## ZrO2 with the monoclinic P21/c structure and dual cation substitution by Y (3.12%) and V (3.12%), zero stress, one Zr30YVO64 special quasirandom structure (SQS)
r2SCAN+rVV10 results
β: 99.0 °
cell volume normalized per cation site: 35.16 Å^3